Task: estimate the PBEsol result for vacancy-ordered double perovskite cesium hexabromotellurate (Fm-3m).
Answer: formation energy per atom -1.3 eV/atom

Task: estimate the r2SCAN result for Hf2PtAu intermetallic (P21/m).
Answer: formation energy per atom -0.9 eV/atom